* hexagonal Zn$_{3}$CsF$_{9}$ (P6/mmm): r²SCAN cell volume per atom 14.1 Å^3/atom
* cubic BiSr$_{2}$SbO$_{6}$ (Pn$\bar{3}$): r²SCAN cell volume per atom 14.9 Å^3/atom
* tetragonal ZrMg$_{3}$Sc$_{2}$ (P4/mmm): r²SCAN cell volume per atom 22.8 Å^3/atom
* tetragonal La$_{5}$PS$_{4}$ (I4/mmm): r2SCAN+rVV10 cell volume per atom 25.7 Å^3/atom
* orthorhombic Au$_{5}$Pd$_{5}$Sr$_{2}$ (Pmmm): r²SCAN cell volume per atom 19.9 Å^3/atom
* tetragonal InZnZr$_{2}$ (P4/mmm): r²SCAN cell volume per atom 20.1 Å^3/atom
* K4CdPu3O12 (Im-3m): r²SCAN cell volume per atom 15.2 Å^3/atom
* trigonal V$_{2}$PdBaO$_{8}$ (P$\bar{3}$): r²SCAN cell volume per atom 14.2 Å^3/atom